## pristine Ru(0001), reaction SiH2(NEt2)2 → SiH(NEt2)2* + H* (SiH2(NEt2)2 = bis(diethylamino)silane) at a full inhibitor layer of aniline (bound by aniline → C6H6N* + ½ H2; 1.9 per nm²), 10 Pa gas pressure, 1.57 nm² cell
transition-state theory on rev-vdW-DF2//r2SCAN+rVV10 results
remark: not checked against measurements; with estimated vibrations
Arrhenius activation energy referenced to the adsorbed state at 250 °C: 0.04 eV
log10 k_fwd (k_fwd in s⁻¹, adsorbed reactant) at 250 °C: 12.7
decadic logarithm of the reverse reaction rate constant, k in s⁻¹, at 250 °C: 12.0
base-10 logarithm of the reactive sticking coefficient, 250 °C: 0.0

## TiSi2 in Fddd, #70, decohesion between adjacent (100) planes, C54, lattice parameters b < a < c, cleaved between adjacent Si planes spaced 0.62 Å apart
r2SCAN results
dangling-bond density of the as-cut surface: 49.1 per nm²
elastic stiffness C′_33 (x′_3 along the plane normal): 328 GPa

## Ag in Fm-3m, #225, unsupported (111) film with a thickness of 3.08 nm, made, 13-atomic-layer-thick film
RPBE on rescaled r2SCAN geometries results
electronic density of states at the Fermi energy, N(EF): 0.288 states/(eV atom)

## epsilon-NiIn in P6/mmm, #191, r2SCAN-optimized geometry
LAK results
specific Sharvin conductance, (0001) plane: 0.904 ×10¹⁵ S/m²
specific Sharvin conductance, (10-10) plane: 0.300 ×10¹⁵ S/m²
specific Sharvin conductance, (11-20) plane: 0.300 ×10¹⁵ S/m²
specific Sharvin conductance, (10-11) plane: 0.696 ×10¹⁵ S/m²

## gas-phase reaction MoO2Br2 + Si(NH2)(OSiH3)3 → MoO(NHSi(OSiH3)3)(OH)Br2, second reactant: a molecular model of an amino group on oxide; surface modeled: silicon oxynitride
transition-state theory with Eckart tunneling on PBE0-D3(BJ)//ωB97X-D3(BJ) results
remark: not checked against measurements; another of the model's groups binds in the highest saddle, which may lie too low
log10 k_HPL at 100 °C (k in cm³/molecule/s): -28.0
log10 k_HPL at 200 °C (k in cm³/molecule/s): -26.0
log10 k_HPL at 300 °C (k in cm³/molecule/s): -24.6
log10 k_HPL at 400 °C (k in cm³/molecule/s): -23.5

## the reaction NiCl2* + SiI3* → NiCl* + SiClI3* on Ni-terminated δ-Ni2Si(100) (axes b < a < c)
r2SCAN+rVV10//rev-vdW-DF2 results
remark: the same calculation in rev-vdW-DF2 missed its lab check; the path may rise further; only an estimate, as no saddle converged; further bonds break past the saddle; the top lies below the separated reactants or products
transition-state energy relative to the separately adsorbed reactants: 1.10 eV

## electron-induced dipolar dissociation of gaseous Si(SiCl3)Cl2 into SiCl2⁺ and SiCl3⁻
r2SCAN-D4//ωB97X-D3(BJ) results
remark: not checked against measurements
0 K thermochemical threshold energy: 8.30 eV

## otherwise adsorbate-free GaN(10-10) surface, reaction C2H5* → H* + C2H4(g) (β-hydride elimination; the group's β H atom goes to a surface Ga atom that is two bonds from its site) at two bonded surface atoms (Ga-C2H5 and N-H), surface supercell of 1.32 nm²
r2SCAN+rVV10 results
zero-point energy correction to the activation energy: -0.15 eV
ΔZPE of reaction (to separated products): -0.20 eV

## pristine Mo(110), reaction Ru(EtCp)2 → C14H17Ru* + H* (by C-H scission; Ru(EtCp)2 = bis(ethylcyclopentadienyl)ruthenium) at a full inhibitor layer of acetic acid (bound by AcOH → C2H3O* + O* + ½ H2; 3.9 per nm²), 10 Pa gas pressure, 1.54 nm² cell
transition-state theory on r2SCAN+rVV10 results
remark: not checked against measurements; with estimated vibrations
Arrhenius activation energy referenced to the adsorbed state at 250 °C: 1.40 eV
log10 A (s⁻¹), reaction from the adsorbed state, 250 °C: 12.9
log10 k_fwd (k_fwd in s⁻¹, adsorbed reactant) at 250 °C: -0.6
decadic logarithm of the reverse reaction rate constant, k in s⁻¹, at 250 °C: 4.3
base-10 logarithm of the reactive sticking coefficient, 250 °C: -10.0

## layered hexagonal (held flat) AlN, clamped to the wurtzite phase's (0001) plane at +3% biaxial strain
r2SCAN+rVV10 results
remark: not checked against measurements
a-axis lattice constant: 3.197 Å
cell parameter c: 4.248 Å

## interstitial hydrogen near the interface between amorphous SiO2 and the underlying amorphous InGaZnO4, 1.5 Å inside a-SiO2 from interface 1, coordinated by 1 O (q = +1) or by 1 In and 1 Zn (q = -1)
r2SCAN results
remark: one site in one model; shallow levels aren't counted
q for E_VBM ≤ EF ≤ E_CBM in a-InGaZnO4: 1 e

## bond scission in SiH3Cl* giving SiH2Cl* + H* on Si-terminated tetragonal MoSi2(112) after adsorption of an additional 16.9 Si atoms nm⁻², A = 1.24 nm²
rev-vdW-DF2 results
remark: not checked against measurements; the surface itself rearranges; the layer rearranges into a lower form than its reference; the layer has a lower arrangement that the search missed
reaction energy with each species adsorbed separately: -1.29 eV

## InGaZnO4 in the amorphous state, O atom (of a hydroxyl; neighbours Zn at 2.04 Å (which has 5 O), Ga at 2.17 Å (6 O), In at 2.32 Å (6 O); H at 0.986 Å; 0.99 Å from the defect) at interstitial H (charge +1; as a hydroxyl; nearest metals Zn at 2.2 Å, In at 2.6 Å, Ga at 2.7 Å, In at 2.8 Å and Ga at 2.9 Å)
HSE06 ΔSCF on r2SCAN geometries results
remark: a learned potential made the glass; without the cell's charged background, about 0.2 eV higher per unit of positive charge
O 1s chemical shift in binding energy, referenced to the average of all O sites in the defect-free film: 1.19 eV

## gas-phase reaction Pd(iPr-amd)2 + H2O → Pd(OH)(iPr-amd) + HiPr-amd, iPr-amd: N,N'-diisopropylacetamidinato
transition-state theory on ωB97M-V//PBE0-D3(BJ) results
remark: not checked against measurements; the saddle lies below the separated products; the barrier from the reactants' complex may be much higher
log10(k′/s⁻¹), with k′ the pseudo-first-order rate constant at 100 Pa co-reactant and 200 °C: -1.5
log10(k′/s⁻¹), with k′ the pseudo-first-order rate constant at 100 Pa co-reactant and 300 °C: -0.6
log10(k′/s⁻¹), with k′ the pseudo-first-order rate constant at 100 Pa co-reactant and 400 °C: -0.1

## gas-phase dissociative ionization e⁻ + AlCl2(NEtMe) → AlCl(NEtMe)⁺ (rearranged) + Cl + 2 e⁻
B2GP-PLYP-D3(BJ)//ωB97X-D3(BJ) results
remark: not checked against measurements
0 K thermochemical threshold energy: 11.66 eV

## gas-phase ion-pair formation e⁻ + ZnMe(SiCl3) → Zn(SiCl3)⁺ + CH3⁻ + e⁻
r2SCAN-D4//ωB97X-D3(BJ) results
remark: not checked against measurements
0 K thermochemical threshold energy: 10.32 eV

## gas-phase dissociative ionization e⁻ + BCl2(OSiMe3) → BCl(OSiMe3)⁺ + Cl + 2 e⁻
B2GP-PLYP-D3(BJ)//ωB97X-D3(BJ) results
remark: not checked against measurements
0 K thermochemical threshold energy: 10.94 eV

## bare Ir(111), Zr atom (bonded to 4 N, and to 2 Ir of the surface) of intact adsorbed Zr(NMe2)4, coverage 0.98 per nm²
r2SCAN ΔSCF on r2SCAN+rVV10 geometries results
remark: not checked against measurements; less sure for a transition metal in a compound
core-level Zr 3d5/2 binding-energy shift (relative to Zr bonded to 4 N in gaseous Zr(NMe2)4, after adding the adsorbate-free surface's work function): 0.40 eV
initial-state part of the Zr 3d5/2 shift (relative to Zr bonded to 4 N in gaseous Zr(NMe2)4, after adding the adsorbate-free surface's work function): 2.50 eV
final-state (screening) part of the Zr 3d5/2 shift (relative to Zr bonded to 4 N in gaseous Zr(NMe2)4, after adding the adsorbate-free surface's work function): -2.10 eV

## reaction Rh(cyclo[CH2CHCHCHCHCH])(MeCp)* → Rh(MeCp)* + cyclo[CH2CHCHCHCHCH]* on Rh(111)
harmonic transition-state theory on optB88-vdW//rev-vdW-DF2 results
remark: the same calculation in rev-vdW-DF2 missed its lab check on barriers; the barrier may be too low, as DFT didn't follow the whole path; the barrier may be far too high, as the path may not begin at the reactant's lowest pose
log10 of the rate constant of the forward reaction in s⁻¹ at 200 °C: 5.9
log10 of the rate constant of the forward reaction in s⁻¹ at 300 °C: 7.1
log10 of the rate constant of the forward reaction in s⁻¹ at 400 °C: 8.0
log₁₀(k_−1/s⁻¹), reverse step, per site with θ = 1 for each reacting adsorbate, T = 300 °C: 2.4

## monoanion [VOF2(OH)(H2O)]⁻ in water solution, distorted trigonal bipyramidal, doublet
ωB97M-V/SMD//B3LYP-D4 with no outer waters results
V IAO atomic charge: 1.48 e
average net charge per F ligand from IAO population analysis: -0.67 e
net charge on the water ligand from IAO population analysis: 0.15 e
net IAO charge on coordinated hydroxide: -0.57 e
IAO atomic charge of the oxido ligand: -0.71 e
IAO charge on the most positive H: 0.434 e

## Al3Sc in Pm-3m, #221, unsupported (111) film with a thickness of 4.01 nm, made, 17-atomic-layer-thick film
r2SCAN results
electronic density of states at the Fermi energy, N(EF): 0.329 states/(eV atom)

## gaseous [(MgF2)2]⁻, doublet, rearranged, anion of: magnesium difluoride dimer
ωB97X-D3(BJ) results
lowest integrated spin density on a single F atom (Hirshfeld partitioning): 0.00
maximum Hirshfeld atomic spin population for F: 0.02

## elementary step AlClF2* + * → AlClF* + F* on RuAl(100) with Al termination
harmonic transition-state theory on RPBE//rev-vdW-DF2 results
log10 of the rate constant of the forward reaction in s⁻¹ at 200 °C: 2.3
log10 of the rate constant of the forward reaction in s⁻¹ at 300 °C: 4.2
log10 of the rate constant of the forward reaction in s⁻¹ at 400 °C: 5.5
log₁₀(k_−1/s⁻¹), reverse step, per site with θ = 1 for each reacting adsorbate, T = 300 °C: 9.1
log10 of the reactive sticking coefficient at 300 °C: 0.0

## product complex (PC) for the ligand exchange IrCl(CO)3(g) + Zn(C2H5)2(g) → Ir(C2H5)(CO)3(g) + Zn(C2H5)Cl(g), in the singlet electronic state
PBE0-D3(BJ)//ωB97X-D3(BJ) results
remark: not checked against measurements
relative enthalpy at 298 K (vs. separated reactants): -102.1 kJ mol⁻¹

## Si(100)-(2×1), with one Cl on each dimer atom, etch step (*Si)2(*SiCl)SnCl + HCl(g) → (*Si)(*SiCl)SnCl2 + *SiH (HCl breaking the Sn-Si back bond; Sn in place of the reacting Si atom), 1.18 nm² cell
r2SCAN+rVV10 results
remark: its k-points omit Γ, so the gap may be too wide
energy of the highest occupied state of the initial slab, referenced to vacuum: -6.24 eV
slab conduction band minimum (CBM) including surface states, relative to vacuum, before reaction: -4.77 eV

## a-InGaZnO (In:Ga:Zn = 2:1:2), In atom (bonded to 5 O; 3.82 Å from the defect) at interstitial H (charge -1; as a hydroxyl; nearest metals In at 2.6 Å, In at 2.6 Å, Zn at 2.7 Å, Zn at 2.8 Å and Zn at 3.0 Å)
HSE06 on r2SCAN geometries results
remark: such values missed their lab check, which had only other elements; a learned potential made the glass; it may ionize in a larger cell; metals trap two of the electrons, and in HSE06 such forms are almost never as stable as charge +1; includes a lasting rearrangement of the glass
¹¹⁵In nuclear quadrupole coupling constant (C_Q): 245 MHz

## ionizing electron–Fe(CO)3(N2) collision in the gas phase that yields the Fe(CO)3 cation, a neutral N2 fragment and 2 free electrons
PBE0-D3(BJ)//ωB97X-D3(BJ) results
remark: not checked against measurements
0 K thermochemical threshold energy: 7.72 eV

## amorphous SiO2 film surface with an areal OH density of 4.1/nm², reaction [C4H10O2Si]H* + MoO2Cl2 → [C4H10O2Si]MoO2Cl* + HCl at a full inhibitor layer of butyltrihydroxysilane (bound by Si(nBu)(OH)3 + H* → SiC4H11O2* + H2O; 2.8 per nm²), less one molecule per cell,, 10 Pa gas pressure, 1.45 nm² cell
transition-state theory on ωB97M-V//r2SCAN+rVV10 results
remark: not checked against measurements; an unconfirmed saddle; one patch of a glass that a learned potential made; the separated products may be too high; the slab has a lower form; with estimated vibrations
lg(r_net / s⁻¹) per site, competing pathways excluded, T = 250 °C: 1.4
lg(r_net / s⁻¹) per site, competing pathways excluded, T = 400 °C: 0.8
lg(r_net / s⁻¹) per site, competing pathways excluded, T = 550 °C: 0.5

## an isolated pair of neutral B and Mn atoms, lowest electronic state found, relative to the separate atoms
scalar-relativistic Hartree-Fock results
remark: not checked against measurements
interaction energy ΔE_int at 1.4 Å: 5.155 eV
interaction energy ΔE_int at 1.5 Å: 3.431 eV
interaction energy ΔE_int at 1.6 Å: 2.209 eV

## RuSi in Pm-3m, #221, V(Ru) defect
r2SCAN + transition-state theory with r2SCAN vibrations results
remark: this method missed its lab check on diffusion in compounds
log10 Dd (Dd in cm²/s, diffusivity of the defect itself, T = 300 °C): -35.1

## Al in place of Hf at the head-to-tail 90° domain wall on (011) in polar orthorhombic (Pca21) HfO2, a twin that exchanges b and c, by the operation (a,c,b), charge -1, defect at (0, 0, 0) of the non-polar parent's cell, one defect per 74 Å² of wall, wall moving with oxygen staying in its cation tetrahedron
LDA on r2SCAN+rVV10 geometries results
remark: not checked against measurements
Eb of the pristine domain wall (same wall area): 0.088 eV

## ZrF4 (amorphous), reaction Zr(CH3)* + 3 F* → Zr vacancy + ZrF3(CH3)(g) at a top Zr atom (originally bonded to 6 F), cell area 1.39 nm²
ωB97M-V//r2SCAN+rVV10 results
remark: not checked against measurements; one site of one small amorphous model
energy required for desorption of the etch product: 2.76 eV